r2SCAN gives SnPbSr2 in Amm2, no. 38 an E_f of -0.75 eV/atom.
r2SCAN+U predicts that spessartine (Al2Mn3Si3O12) (remark: the magnetic order is undecided) has a net magnetic moment μ of 0.00 Bohr magnetons per atom.
r2SCAN+rVV10 predicts that CuRhBaGe2 in I-4m2, no. 119 has a mean atomic volume of 21.0 Å^3/atom.
HSE06 gives iron tetrafluoride in I41md, no. 109 a mean atomic volume of 12.8 Å^3/atom.